Task: estimate the rSCAN result for ordered Ta0.5Nb0.5F4 [Cmmm, orthorhombic] (remark: doubtful: it includes the strain energy of another functional's geometry).
Answer: energy of mixing from NbF4 and TaF4 in the I4/mmm structure -20.81 meV/atom